Calculated properties

Q: What does HISS give for the phosphorus-hydrogen pair (P_Si–H_i) in beta-silicon nitride [P63/m] (spin-polarized, total moment 1 μB at charge state +1 and 0 μB at charge state 0) (remark: it has rearranged away from the named sites; one charge is never the lowest (negative U); such values missed their lab check)?
A: The emission width at 0 K (electron capture at charge +1) is 0.69 eV.

Q: What does HISS give for vanadium on the hafnium site in monoclinic hafnia (spin-polarized, total moment 1 μB at charge state 0 and 2 μB at charge state -1) (remark: the host also self-traps holes; such values missed their lab check)?
A: The emission width at 0 K (hole capture at charge -1) is 0.54 eV.